Simulation summary

the Cl_O defect in a-In-Ga-Zn-O with a cation ratio of In:Ga:Zn = 2:1:2 (parent site O, CN = 3: Ga (1.80 Å), Zn (1.96 Å), In (2.10 Å)) was studied in HSE06 (relaxed in HSE06) (remark: a learned potential made the glass; not checked against measurements; one site in one model), where its Fermi level, counted upwards from the conduction band minimum, at which the ion takes two electrons and parts into a neutral O vacancy and a distant ion (charge +1) equals 0.43 eV.
a reaction intermediate of In(CH3)3(g) + Si2Cl6(g) → In(SiCl3)(CH3)2(g) + SiCl3CH3(g) (singlet, whose only reacting bonds are the old Si-Si and the new Si-C) was studied in PW6B95-D3(BJ)//ωB97X-D3(BJ) (remark: not checked against measurements), where its enthalpy at 298 K relative to the separated reactants equals 27.6 kJ/mol.
Within r²SCAN+rVV10, a top Al atom (originally bonded to 6 F) carrying 1 hfac (the surface has 1 F fewer) on sixfold-coordinated site on the α-AlF3 (01-12) surface (lateral cell area of 1.92 nm²) is found to have a Bader charge of the Al atom of 2.66 e, a total Bader charge of the ligands of -0.85 e, an outward displacement of the Al atom of -0.14 Å, a length of the Al atom's shortest bond to the surface of 1.79 Å and a number of the Al atom's remaining bonds to the surface of 5.
SiCl3N(CH3)2* → N(CH3)2* + SiCl3* on Co/Si-terminated CoSi2(110) was studied in harmonic transition-state theory on rev-vdW-DF2 (remark: this method missed its lab check on barriers; DFT didn't follow the whole path), where its log10 of the forward rate constant in s⁻¹ (200 °C) equals 6.0, its log10 of the forward rate constant in s⁻¹ (300 °C) equals 7.1, its log10 of the forward rate constant in s⁻¹ (400 °C) equals 7.8, its log10 of the backward rate constant in s⁻¹ (300 °C, per site at unit coverages) equals -1.2 and its log10 of the reaction probability per collision from the gas (300 °C) equals -4.6.
Re on Zn's site in wurtzite ZnO (P63mc) (charge +3, spin 1, about C3v symmetry, nucleus: Re with 5 O at 1.86 to 2.10 Å, part of the defect and with the most spin) was studied in HSE06 (remark: transition-metal guests' couplings missed their lab check; the orbital term is left out, and may be large), where its axial ¹⁸⁷Re hyperfine coupling b (A∥ = a + 2b) equals 115 MHz.
Within PBE0-D3(BJ)//ωB97X-D3(BJ), the pre-reactive complex for the protonolysis reaction Ta(CH3)3Cl2 + HCOOH → Ta(HCOO)(CH3)2Cl2 + CH4 in the gas phase (singlet state) (remark: not checked against measurements) is found to have an enthalpy at 298 K relative to the separated reactants of -32.6 kJ/mol.
Within r2SCAN, interstitial F at the coincidence interface of B20 CoSi(001) with Ti(0001) (most stable interstitial site, one solute atom per 1.15 nm², matched at 6:15 surface cells, rotated by 0°, Ti strained by 3.4% and -0.5%) (remark: not checked against measurements; an idealized interface, with no sites tried inside the Ti; the partner has distorted; r2SCAN probably overstates its magnetism; a lower, rearranged form isn't counted; may not be fully relaxed; the host has moments that may be an artifact; the interface was relaxed in a higher electronic state) is found to have a segregation energy from an interstitial site in bulk CoSi (negative if bound) of -6.35 eV.
The reaction BCl* → B* + Cl* (decomposition of an adsorbed fragment; the group's Cl moves to a surface Si atom that is two bonds from its site) bridging the two atoms of one dimer (Si and Si) on otherwise clean Si0.5Ge0.5(001)-(2×1) coherently strained to Si (−2.0% strain) (2.36 nm² slab cell) was studied in HSE06-D3(BJ)//r²SCAN+rVV10 (remark: not checked against measurements; one random arrangement of the alloy), where its reaction energy equals 0.47 eV.